DFT results

| compound | theory | Al RMS displacement per axis at 298 K [angstrom] | O RMS displacement per axis at 298 K [angstrom] |
|---|---|---|---|
| α-Al2O3 | r²SCAN | 0.053 | 0.057 |